First-principles data

O6PdRhTe [P-31c, trigonal] by r2SCAN meta-GGA -> bulk over shear modulus 2.91, longitudinal sound speed 5.63 km/s, transverse sound speed 2.73 km/s, mean sound speed 3.07 km/s, Debye temperature 407 K, minimum lattice thermal conductivity 1.2 W/(m K)
Rb3CeAc3O8 [R-3m] by r2SCAN meta-GGA -> energy above hull 34 meV/atom, cohesive energy 5.56 eV/atom, density 6.07 g/cm³, formation energy with spin-orbit coupling -2.924 eV/atom
LaO (lanthanum monoxide) [P6_3/m, hexagonal] by r²SCAN+rVV10 -> absorption of a small sphere in water (400 to 700 nm) 37 μm²/μm³, absorption of a small sphere in water (700 to 1350 nm) 8.9 μm²/μm³
CoNiSi2Y [I-4m2, tetragonal] by r2SCAN meta-GGA -> volume 14.8 Å³ per atom
AlPd3Pt2 [Cmmm, orthorhombic] by r2SCAN meta-GGA -> mean Bader basin volume (Pd) 15.3 Å³, mean Bader basin volume (Pt) 18.2 Å³, mean Bader basin volume (Al) 5.8 Å³
CaV2B6 [Immm] by r2SCAN meta-GGA -> width of hyperbolic range 0.00 eV, mean interband ε2 from 800 to 2500 nm 30
Rh2Y4Zn5 [P2/m, monoclinic] by r2SCAN meta-GGA -> formation energy -0.49 eV per atom
Gd2O4Sr [Pnma, orthorhombic] by r2SCAN meta-GGA -> distance to the next valence band of its spin 0.00 eV
Ga4Mg3Pd2Zn2 [P-3m1, trigonal] by r2SCAN meta-GGA -> interband ε2 (0.5 eV) 105, interband ε2 (0.75 eV) 63, interband ε2 (1 eV) 40, interband ε2 (1.25 eV) 24, interband ε2 (1.5 eV) 19, interband ε2 (2 eV) 13
CaF4Pd [I-4m2, tetragonal] by r2SCAN meta-GGA -> mean Bader basin volume (Ca) 11.7 Å³, mean Bader basin volume (Pd) 18.0 Å³, mean Bader basin volume (F) 14.2 Å³
C4H2KN3O [P21/c] by r2SCAN meta-GGA -> r2SCAN gap without the coupling 4.15 eV
In6Ga2Bi [C2/m] by r2SCAN meta-GGA -> unscreened plasma energy of free electrons 6.34 eV, least unscreened plasma energy over polarisations 5.75 eV, lowest plasmon 11.41 eV, plasmonic quality −ε1/ε2 at 633 nm 1.3, sunlight absorbed by an opaque piece 16 %, daylight through a 10 nm film 11 %
Au3Ba2Sr [P-3m1, trigonal] by r2SCAN meta-GGA -> wavelength (dip in reflectance) 440 nm, reflectance (dip in reflectance) 13 %
Sc2PdIn [P4/mmm] by r2SCAN meta-GGA -> resistivity times mean free path along worst axis 16.2 ×10⁻¹⁶ Ω m²
As2MnV [Pnnm, orthorhombic] by r2SCAN meta-GGA -> states at the Fermi level 0.44 per eV per atom
Bi3C2La7 [Cmmm, orthorhombic] by r²SCAN+rVV10 (remark: elastically unstable) -> elastic constant (C11) 110 GPa, elastic constant (C12) 35.4 GPa, elastic constant (C13) 30.0 GPa, elastic constant (C22) 75.2 GPa, elastic constant (C23) 28.4 GPa, elastic constant (C33) 92.2 GPa